DFT results

InTi3N2 (P6_3/mmc)
functional: DFT (r2SCAN)
phonon-limited resistivity at 300 K along the best direction in r2SCAN, with any correction for spin-orbit coupling: 74.67 μΩ cm

In3Rh4Sb3Te6 (R3)
functional: r2SCAN+rVV10
density: 7.62 g/cm³
energy above competing phases: 67 meV/atom
cohesive energy: 3.87 eV/atom

AlW3O8 (P-1)
functional: r2SCAN+U
remark: without LO-TO splitting
top optical phonon: 842 cm-1

Cu2MnGe (I4/mmm)
functional: DFT (r2SCAN)
width of the hyperbolic range of photon energy: 0.00 eV
chroma C*: 4
lightness L*: 81
redness a*: 3
yellowness b*: 3
least plasma energy over polarisations: 6.13 eV

Al2SiAs2Se2 (P-42m), (100) surface
functional: r2SCAN+rVV10
surface energy: 0.72 J/m2

KBaNb2O6 (Fm-3m)
functional: DFT (r2SCAN)
shear modulus: 114 GPa
Young's modulus: 286 GPa

TlCu3Sc2Te5 (Cmcm), temperature: 300
functional: Boltzmann equation in PET-MAD, on a structure that the potential relaxed and DFT didn't
mean lattice thermal conductivity at 300 K by the Boltzmann equation in a learned potential: 0.61 W/(m K)
lattice thermal conductivity in its best direction at 300 K by the Boltzmann equation in a learned potential: 0.86 W/(m K)
lattice thermal conductivity in its worst direction at 300 K by the Boltzmann equation in a learned potential: 0.45 W/(m K)
ratio of the best direction's lattice thermal conductivity to the worst's at 300 K by the Boltzmann equation in a learned potential: 1.90
mean lattice thermal conductivity with one isotope of each element at 300 K by the Boltzmann equation in a learned potential: 0.61 W/(m K)
mean width of the phonons, as a share of their frequency, at 300 K by the Boltzmann equation in a learned potential: 7.67 %

La2CuSi3 (P-6m2), spin-orbit: if heavy
functional: linear response in r2SCAN
electron-phonon coupling λ: 0.47

wurtzite MgS (P6_3mc)
functional: r2SCAN+rVV10
largest coupling of a longitudinal thickness vibration: 7.6 %
largest longitudinal piezoelectric strain coefficient: 13.8 pC/N
largest longitudinal piezoelectric stress coefficient: 0.65 C/m²
largest transverse coefficient e31,f of a clamped film: 0.61 C/m²
largest longitudinal piezoelectric voltage coefficient: 193.1 mV m/N
largest harvesting figure e31,f²/ε: 5.7 GPa

Fe2Al2SiB6 (Cmmm)
functional: DFT (PBEsol)
remark: the magnetic order is undecided
net moment: 0.00 μB/atom

FeOF (Pmn2_1)
functional: DFT (r2SCAN)
net moment: 0.00 μB/atom

LiCu2Sn (P63/mmc)
functional: DFT (r2SCAN)
energy of formation: -0.19 eV/atom

LiInSb4 (Pnma)
functional: DFT (r2SCAN)
energy of formation: -0.19 eV/atom

MgScS2 (R-3m), spin-orbit: if heavy
functional: linear response in r2SCAN
electron-phonon coupling λ: 0.37

monoclinic FeNbO4 (P2/c)
functional: r2SCAN+U
lowest optical vibration at Γ: 136 cm⁻¹

Pr3Os4Al12 (P63/mmc)
functional: DFT (r2SCAN)
shear modulus: 81 GPa
Young's modulus: 202 GPa